DFT results

At the DFT-PBEsol level, indium atoms randomly occupying copper lattice sites in Cu in Fm-3m (concentration of 5.8 per 100 host sites) shows a shortest distance from In to the nearest In of 2.82 Å, a shortest distance from In to the nearest Cu of 2.52 Å and a shortest distance from Cu to the nearest Cu of 2.41 Å.